First-principles data

a-SiO2 with a surface OH coverage of 4.1 per nm², reaction O-H* + butanal → O-(butanal·H)*, slab cell with a surface area of 1.45 nm² / r²SCAN+rVV10 (remark: one patch of a glass that a learned potential made; the slab has a lower form) / d_TS(H–O) of the bond formed in the reaction 1.02 angstrom / d_TS(C–O) of the bond formed in the reaction 2.07 angstrom / d_TS(O–H) of the bond cleaved in the reaction 1.63 angstrom / lower limit of the transition-state imaginary frequency 307 cm^-1 / zero-point energy difference between the transition state and the separated reactants 0.01 eV